First-principles data

1. Nd₂Ni₂In (010) (Cmmm): DFT (r2SCAN) (remark: on the Nd side of (010), with the saddle 0.13 eV below the gas) barrier to splitting gaseous N2 in r2SCAN 0.00 eV
2. Zr3N4 (R3m): DFT-PBEsol density 6.11 g/cm³, energy above competing phases 84 meV/atom [observed: Zr3N4 (cubic (c-Zr3N4), I-43d): density = 7.15 g/cm³]
3. LiSr2OsO6 (I4/m): DFT (r2SCAN) (remark: the magnetic order is undecided) net magnetic moment 0.10 μB per atom
4. LiCo₂Ni₂ (I4/mmm), elements: metals: DFT (r2SCAN) energy of the cheapest swap of two unlike atoms -0.01 eV